Relaxed structures from a DFT study of As on Al's site at the As core of the 30° Shockley partial in AlAs (F-43m)

They can include metastable forms and reference structures, such as a clean host or a free molecule. Learned potentials proposed many of the starting structures, and made any amorphous part.

The defect in the dipole's cell (Al287As289, net moment 2 μB), relaxed in r2SCAN:
576
Lattice="21.4726 -19.6914 0.9582 20.3661 19.6914 -0.876 0 0 16.0645" pbc="T T T"
As 12.511 9.398 -0.385
Al 14.845 10.219 -0.262
Al 28.773 10.242 -0.299
As 17.217 6.136 -0.215
As 24.189 6.135 -0.172
Al 19.542 6.951 -0.176
Al 26.497 6.956 -0.22
As 19.515 9.408 -0.187
As 26.468 9.408 -0.224
Al 21.836 10.226 -0.176
As 14.87 12.687 -0.236
Al 17.204 13.504 -0.155
Al 24.155 13.507 -0.159
Al 24.257 3.681 -0.114
As 21.838 12.684 -0.137
As 17.258 15.966 -0.067
As 24.176 15.963 -0.075
Al 19.591 16.802 -0.035
Al 12.99 -2.936 0.229
Al 26.902 -2.87 0.227
As 31.691 -3.609 0.378
Al 10.752 -6.321 0.482
Al 31.669 -6.099 0.473
As 10.772 -3.913 0.513
As 8.403 -7.011 0.615
Al 6.116 -2.885 0.758
Al 34.045 -2.824 0.822
As 6.155 -0.421 0.982
Al 3.905 0.434 1.002
As 41.212 -0.424 1.067
Al 38.927 0.416 1.12
As 34.199 -0.375 1.208
As 4.227 2.883 1.22
Al 6.599 3.654 1.308
As 6.655 6.125 1.38
Al 34.541 3.759 1.484
As 34.586 6.204 1.526
Al 9.005 6.903 1.534
As 11.431 2.799 1.65
As 32.235 3.022 1.642
Al 11.345 10.249 1.6
As 13.705 6.126 1.696
Al 29.954 7.009 1.667
As 29.944 9.449 1.686
Al 13.756 3.664 1.771
Al 27.718 3.688 1.843
As 20.711 6.134 1.839
As 27.663 6.145 1.779
Al 16.036 6.948 1.78
Al 23.027 6.951 1.836
As 16.02 9.41 1.758
As 22.995 9.406 1.827
Al 18.349 10.226 1.818
Al 25.31 10.224 1.794
As 25.303 12.676 1.831
As 9.553 -0.661 1.947
As 30.081 -0.433 1.937
As 18.467 2.861 1.878
As 25.42 2.858 1.898
Al 20.782 3.678 1.898
As 18.36 12.687 1.854
Al 20.685 13.508 1.878
As 16.313 -0.422 2.011
As 23.259 -0.423 2.042
Al 11.752 0.376 1.985
Al 18.614 0.406 2.009
Al 25.559 0.403 2.017
As 20.724 15.967 1.964
Al 23.043 16.805 1.951
As 18.74 -16.815 2.207
Al 21.06 -15.982 2.174
As 21.136 -13.522 2.247
Al 21.142 -6.15 2.246
As 21.084 -3.692 2.174
Al 16.447 -2.877 2.175
Al 23.399 -2.878 2.18
Al 16.53 -12.684 2.312
Al 23.462 -12.704 2.258
As 16.533 -10.232 2.337
As 23.489 -10.243 2.28
Al 18.848 -9.419 2.285
Al 25.819 -9.437 2.327
As 18.827 -6.963 2.266
As 25.811 -6.974 2.293
Al 14.19 -6.169 2.326
As 14.154 -3.707 2.252
As 28.096 -3.697 2.27
Al 30.415 -2.841 2.312
Al 32.211 0.67 2.303
Al 28.139 -6.158 2.363
As 30.498 -10.301 2.454
Al 11.909 -9.481 2.462
As 11.91 -7.052 2.483
As 32.838 -6.958 2.51
Al 9.586 -3.064 2.488
Al 7.247 -6.199 2.643
Al 35.181 -6.167 2.722
As 7.252 -3.754 2.72
As 35.235 -3.702 2.81
Al 37.59 -2.889 2.911
As 2.763 -0.422 2.98
Al 7.494 0.348 2.964
Al 0.494 0.424 3.027
As 37.803 -0.433 3.12
Al 35.51 0.376 3.206
As 7.817 2.797 3.302
As 35.659 2.855 3.445
Al 10.187 3.577 3.607
As 10.181 6.066 3.573
Al 33.433 7.016 3.555
As 12.514 9.412 3.631
Al 31.142 3.834 3.686
As 31.106 6.264 3.674
Al 12.508 6.933 3.681
Al 28.781 10.246 3.712
As 14.961 2.858 3.807
As 28.892 2.861 3.835
As 17.219 6.139 3.801
As 24.194 6.135 3.843
Al 19.542 6.953 3.84
Al 26.503 6.963 3.792
As 19.518 9.41 3.827
As 26.473 9.415 3.791
Al 14.848 10.229 3.756
Al 21.839 10.23 3.839
As 14.87 12.697 3.784
As 21.95 2.857 3.918
Al 17.281 3.682 3.865
Al 24.256 3.679 3.899
As 21.843 12.687 3.875
Al 17.205 13.509 3.867
Al 24.161 13.512 3.852
As 24.195 15.968 3.927
As 12.878 -0.442 4.036
As 19.775 -0.415 4.038
Al 15.152 0.405 4.005
Al 22.082 0.402 4.032
Al 28.997 0.386 3.983
As 17.258 15.97 3.961
Al 19.593 16.804 3.991
As 26.7 -0.425 4.052
As 22.205 -16.808 4.172
Al 17.596 -15.99 4.232
Al 24.543 -15.98 4.189
As 17.599 -3.687 4.199
As 24.579 -3.699 4.208
Al 19.906 -2.87 4.167
Al 26.898 -2.874 4.246
As 17.669 -13.527 4.303
As 24.623 -13.519 4.265
Al 19.985 -12.704 4.265
Al 26.965 -12.725 4.336
As 26.997 -10.254 4.344
As 20.004 -10.243 4.289
Al 22.324 -9.427 4.286
As 15.348 -6.958 4.339
As 22.311 -6.968 4.261
Al 24.634 -6.157 4.287
Al 17.658 -6.143 4.271
Al 12.977 -2.897 4.253
Al 15.372 -9.412 4.353
Al 29.334 -9.443 4.441
As 29.346 -6.961 4.391
As 31.704 -3.597 4.382
As 13.065 -10.234 4.469
Al 10.735 -6.226 4.484
Al 31.673 -6.091 4.484
As 10.726 -3.798 4.495
As 8.41 -7.002 4.626
Al 6.14 -2.875 4.762
Al 34.081 -2.859 4.822
As 6.211 -0.415 4.916
Al 32.28 0.67 4.898
Al 3.952 0.428 4.973
As 41.212 -0.423 5.12
As 34.413 -0.447 5.247
Al 38.921 0.412 5.169
As 4.241 2.88 5.223
Al 6.618 3.643 5.301
As 6.661 6.12 5.384
Al 34.569 3.766 5.474
As 34.598 6.209 5.535
Al 9.003 6.921 5.549
Al 11.346 10.256 5.616
As 11.435 2.809 5.662
As 32.284 2.999 5.663
As 13.708 6.134 5.711
Al 29.954 7.029 5.7
As 29.941 9.47 5.715
As 9.454 -0.564 5.779
Al 13.749 3.669 5.781
Al 27.718 3.696 5.825
As 27.665 6.154 5.794
Al 16.037 6.952 5.795
Al 23.028 6.955 5.849
As 16.026 9.413 5.773
As 22.999 9.411 5.843
Al 18.355 10.228 5.833
Al 25.313 10.233 5.808
As 25.308 12.685 5.844
As 18.463 2.864 5.892
As 25.422 2.861 5.912
Al 20.778 3.68 5.913
As 20.713 6.136 5.855
As 18.372 12.688 5.869
Al 20.698 13.513 5.893
As 16.296 -0.411 6.048
As 30.286 -0.365 5.985
Al 11.634 0.359 6.011
Al 18.6 0.409 6.031
Al 25.547 0.405 6.041
As 20.752 15.972 5.978
Al 23.078 16.81 5.962
As 23.249 -0.422 6.058
As 18.74 -16.816 6.224
Al 21.062 -15.984 6.192
As 21.081 -3.69 6.187
Al 16.424 -2.866 6.197
Al 23.395 -2.877 6.194
As 21.14 -13.523 6.265
Al 16.537 -12.676 6.323
Al 23.466 -12.703 6.276
As 23.495 -10.241 6.296
Al 18.85 -9.415 6.3
Al 25.825 -9.43 6.339
As 18.825 -6.959 6.278
As 25.824 -6.965 6.307
Al 14.175 -6.144 6.35
Al 21.141 -6.147 6.26
As 14.127 -3.69 6.281
As 28.126 -3.676 6.281
Al 30.449 -2.803 6.317
As 16.536 -10.224 6.35
Al 28.154 -6.145 6.375
As 30.497 -10.288 6.472
Al 11.891 -9.416 6.485
As 11.872 -6.968 6.51
As 32.837 -6.951 6.526
Al 9.542 -2.866 6.466
Al 7.251 -6.18 6.649
Al 35.181 -6.169 6.747
As 7.263 -3.742 6.725
As 35.23 -3.703 6.846
Al 37.583 -2.884 6.938
Al 7.542 0.377 6.9
As 2.854 -0.417 6.994
Al 0.567 0.419 7.045
As 37.769 -0.424 7.176
Al 35.486 0.447 7.264
As 7.806 2.825 7.319
As 35.668 2.899 7.466
Al 10.174 3.596 7.592
As 10.181 6.082 7.589
Al 33.433 7.016 7.557
As 12.517 9.415 7.647
Al 31.123 3.766 7.668
As 31.12 6.214 7.683
Al 12.509 6.937 7.694
Al 28.778 10.278 7.73
As 14.956 2.862 7.821
As 28.861 2.891 7.847
As 17.219 6.14 7.817
Al 26.501 6.97 7.805
As 19.521 9.414 7.845
As 26.476 9.425 7.807
Al 14.852 10.225 7.772
As 14.88 12.69 7.799
Al 29.053 0.447 7.941
As 21.953 2.861 7.931
Al 17.278 3.682 7.881
Al 24.259 3.687 7.91
As 24.194 6.143 7.858
Al 19.543 6.955 7.856
Al 21.843 10.235 7.855
As 21.853 12.694 7.893
Al 17.214 13.506 7.879
Al 24.173 13.522 7.869
As 19.783 -0.416 8.045
As 26.756 -0.414 8.049
Al 15.1 0.411 8.034
Al 22.083 0.405 8.045
As 17.276 15.966 7.969
As 24.218 15.98 7.951
Al 19.613 16.802 8.001
As 12.803 -0.425 8.079
As 22.223 -16.81 8.184
Al 24.559 -15.987 8.194
As 17.597 -3.689 8.208
As 24.59 -3.691 8.219
Al 19.905 -2.871 8.18
Al 17.616 -15.979 8.252
As 17.676 -13.519 8.317
As 24.63 -13.524 8.279
Al 19.993 -12.699 8.281
Al 26.969 -12.722 8.338
As 20.01 -10.239 8.303
Al 22.33 -9.423 8.3
As 15.344 -6.959 8.35
As 22.317 -6.963 8.273
Al 24.64 -6.152 8.299
Al 17.655 -6.145 8.283
Al 12.939 -2.872 8.281
Al 26.913 -2.869 8.251
As 26.998 -10.252 8.356
Al 15.37 -9.412 8.365
As 29.344 -6.96 8.41
As 31.689 -3.604 8.404
As 13.057 -10.226 8.469
Al 29.333 -9.441 8.459
Al 10.695 -6.109 8.516
Al 31.671 -6.098 8.503
As 10.641 -3.648 8.532
As 8.402 -6.97 8.646
Al 6.175 -2.878 8.773
Al 34.046 -2.858 8.847
As 6.364 -0.42 8.922
Al 4.064 0.416 8.997
As 41.256 -0.426 9.12
As 34.254 -0.399 9.234
Al 38.972 0.416 9.167
As 4.251 2.878 9.239
Al 6.605 3.68 9.299
As 6.658 6.146 9.399
Al 34.577 3.77 9.503
As 34.593 6.211 9.545
Al 9.005 6.92 9.569
Al 11.348 10.252 9.634
As 11.414 2.812 9.662
As 32.258 3.046 9.698
As 13.704 6.127 9.728
Al 29.953 7.031 9.693
As 29.941 9.473 9.717
Al 13.742 3.662 9.791
As 27.664 6.16 9.808
Al 16.036 6.949 9.811
As 16.024 9.412 9.792
Al 18.354 10.229 9.85
Al 25.316 10.241 9.824
As 18.468 2.865 9.905
As 25.419 2.863 9.925
Al 20.782 3.683 9.925
Al 27.71 3.703 9.86
As 20.714 6.14 9.87
Al 23.029 6.96 9.865
As 23.002 9.416 9.859
As 18.372 12.69 9.888
As 25.316 12.695 9.866
Al 20.699 13.514 9.91
As 16.322 -0.419 10.034
As 30.12 -0.424 10.029
Al 18.62 0.41 10.034
Al 25.563 0.408 10.035
As 20.754 15.974 9.998
Al 23.082 16.813 9.98
As 23.263 -0.421 10.06
Al 11.59 0.378 10.068
Al 32.262 0.675 10.144
As 18.76 -16.814 10.238
Al 21.08 -15.985 10.205
As 21.087 -3.69 10.197
Al 16.428 -2.873 10.208
Al 23.401 -2.876 10.206
As 21.146 -13.524 10.279
Al 16.539 -12.68 10.337
Al 23.471 -12.705 10.288
As 23.495 -10.243 10.311
Al 18.852 -9.417 10.312
As 18.829 -6.961 10.288
As 25.817 -6.97 10.323
Al 21.145 -6.147 10.273
As 14.125 -3.692 10.284
As 28.106 -3.689 10.302
As 16.538 -10.228 10.359
Al 25.824 -9.434 10.354
Al 28.146 -6.156 10.394
Al 14.176 -6.149 10.362
Al 30.434 -2.859 10.356
As 30.499 -10.288 10.494
Al 11.888 -9.405 10.482
As 11.863 -6.951 10.5
As 32.841 -6.956 10.543
Al 9.57 -2.843 10.646
Al 7.259 -6.164 10.679
Al 35.186 -6.174 10.755
As 7.279 -3.719 10.765
As 35.241 -3.707 10.841
Al 37.599 -2.897 10.942
As 2.879 -0.413 10.995
Al 7.492 0.411 10.986
Al 0.578 0.416 11.057
As 9.68 -0.495 11.221
As 37.813 -0.439 11.151
Al 35.54 0.402 11.221
As 7.759 2.859 11.328
As 35.681 2.868 11.472
Al 10.136 3.564 11.586
As 10.179 6.058 11.616
Al 33.435 7.019 11.566
Al 31.107 3.851 11.711
As 31.104 6.274 11.698
Al 12.506 6.923 11.711
As 12.513 9.404 11.666
Al 28.781 10.259 11.746
As 14.976 2.859 11.829
As 17.221 6.142 11.833
Al 26.5 6.972 11.821
As 26.474 9.424 11.823
Al 14.847 10.224 11.789
As 14.871 12.694 11.818
As 21.951 2.86 11.944
As 28.867 2.88 11.866
Al 17.295 3.688 11.895
Al 24.253 3.685 11.926
As 24.193 6.141 11.872
Al 19.545 6.956 11.872
As 19.52 9.413 11.86
Al 21.841 10.233 11.871
As 21.848 12.691 11.91
Al 17.207 13.506 11.897
Al 24.167 13.517 11.888
As 12.996 -0.454 12.011
Al 28.96 0.415 12.026
As 17.263 15.968 11.993
As 24.205 15.975 11.974
Al 19.6 16.804 12.016
As 19.793 -0.417 12.054
As 26.685 -0.427 12.08
Al 15.254 0.425 12.065
Al 22.092 0.405 12.052
As 22.225 -16.812 12.205
Al 24.561 -15.99 12.212
As 17.609 -3.695 12.214
As 24.581 -3.699 12.237
Al 19.914 -2.872 12.191
Al 17.622 -15.984 12.262
As 17.674 -13.523 12.331
As 24.629 -13.526 12.296
Al 19.992 -12.702 12.294
As 20.007 -10.242 12.318
Al 22.328 -9.427 12.315
As 22.312 -6.967 12.29
Al 17.663 -6.15 12.294
Al 24.636 -6.158 12.317
Al 12.987 -2.915 12.321
Al 26.9 -2.878 12.278
Al 26.965 -12.717 12.358
As 26.996 -10.248 12.376
Al 15.376 -9.42 12.375
As 15.354 -6.968 12.354
As 29.343 -6.96 12.428
As 31.699 -3.615 12.424
As 13.064 -10.231 12.46
Al 29.332 -9.441 12.478
Al 31.673 -6.109 12.521
Al 10.73 -6.19 12.56
As 10.705 -3.745 12.614
As 8.411 -6.987 12.665
Al 6.154 -2.876 12.796
Al 34.068 -2.881 12.845
As 6.294 -0.413 12.976
Al 4.01 0.421 13.04
As 41.224 -0.421 13.125
Al 32.226 0.677 13.113
As 34.364 -0.438 13.218
Al 38.928 0.415 13.193
As 4.238 2.881 13.267
Al 6.589 3.69 13.328
As 6.651 6.151 13.423
Al 34.581 3.766 13.497
As 34.592 6.207 13.553
Al 9 6.916 13.586
As 11.419 2.757 13.69
As 32.271 3.025 13.677
As 13.687 6.092 13.743
Al 29.945 7.026 13.73
As 29.94 9.463 13.741
Al 11.346 10.249 13.651
Al 13.783 3.619 13.818
As 27.656 6.157 13.824
Al 16.026 6.931 13.827
As 16.015 9.396 13.806
Al 25.31 10.225 13.843
As 18.475 2.864 13.923
As 25.407 2.861 13.94
Al 20.788 3.682 13.945
Al 27.696 3.704 13.865
As 20.714 6.137 13.887
Al 23.029 6.954 13.882
As 22.996 9.408 13.876
Al 18.347 10.218 13.866
As 18.364 12.68 13.902
As 25.299 12.676 13.884
Al 20.689 13.507 13.925
As 30.225 -0.388 14.016
As 11.48 0.228 13.952
As 20.737 15.967 14.011
Al 23.058 16.808 13.997
As 16.384 -0.429 14.074
As 23.236 -0.426 14.084
Al 18.664 0.413 14.063
Al 25.525 0.406 14.069
Al 21.071 -15.985 14.222
As 21.082 -3.694 14.214
Al 16.465 -2.887 14.225
Al 23.395 -2.88 14.225
As 18.747 -16.815 14.259
As 21.141 -13.524 14.296
Al 23.467 -12.705 14.304
As 23.493 -10.242 14.328
Al 18.849 -9.42 14.329
As 18.826 -6.964 14.305
As 25.82 -6.967 14.341
Al 21.141 -6.151 14.29
As 14.174 -3.729 14.304
As 28.118 -3.677 14.319
Al 16.537 -12.682 14.352
As 16.535 -10.231 14.376
Al 25.823 -9.433 14.375
Al 14.201 -6.184 14.378
Al 28.149 -6.148 14.413
Al 30.448 -2.834 14.366
As 30.497 -10.292 14.509
Al 11.907 -9.475 14.496
As 11.911 -7.044 14.51
As 32.837 -6.959 14.562
Al 7.244 -6.205 14.694
Al 9.555 -3.04 14.697
Al 35.177 -6.163 14.777
As 7.229 -3.759 14.787
As 35.219 -3.692 14.878
Al 37.574 -2.882 14.962
As 2.819 -0.418 15.013
Al 0.539 0.42 15.063
Al 7.303 0.428 15.073
As 37.725 -0.417 15.178
Al 35.431 0.452 15.309
As 7.761 2.846 15.348
As 9.441 -0.672 15.49
As 35.65 2.903 15.501
As 10.179 6.036 15.613
Al 33.435 6.989 15.592
Al 10.155 3.537 15.663
Al 31.102 3.767 15.719
As 31.113 6.21 15.705
Al 12.503 6.916 15.729
As 14.973 2.852 15.864
As 28.842 2.886 15.872
Al 17.295 3.681 15.914
As 12.901 -0.444 16.025
Al 15.193 0.408 16.024
Al 29.001 0.442 15.989
As 21.953 2.857 15.966
As 19.798 -0.42 16.094
As 26.714 -0.418 16.071
Al 22.092 0.403 16.087
As 22.214 -16.81 16.222
Al 24.548 -15.982 16.236
As 17.617 -3.699 16.244
Al 19.919 -2.876 16.215
Al 17.604 -15.981 16.283
As 24.623 -13.522 16.314
Al 19.986 -12.701 16.311
As 20.003 -10.241 16.336
Al 22.325 -9.426 16.332
As 22.31 -6.966 16.307
Al 17.667 -6.155 16.317
Al 24.634 -6.156 16.334
As 24.581 -3.695 16.253
As 17.667 -13.52 16.35
Al 26.963 -12.723 16.387
As 26.995 -10.254 16.396
Al 15.375 -9.433 16.398
As 15.36 -6.98 16.384
As 29.341 -6.963 16.444
As 13.068 -10.262 16.493
Al 29.33 -9.443 16.494
